Computed values

compound	case	theory	remark	quadrupole coupling C_Q of ¹¹⁵In [MHz]	field-gradient asymmetry η
amorphous InGaZnO4 (a-InGaZnO4)	In atom (neighbours O at 2.05, 2.09, 2.24 and 2.34 Å; H at 1.75 Å; nearest metal In at 3.17 Å; 1.75 Å from the defect) at an O vacancy holding two H (charge 0; as two H on metals; the missing O was bonded to 2 In and 1 Zn; nearest metals In at 2.0 Å, In at 2.4 Å, Zn at 3.2 Å, Ga at 3.3 Å and Ga at 3.6 Å)	LAK on r²SCAN geometries	such values missed their lab check, which had only other elements; a learned potential made the glass	-430	0.48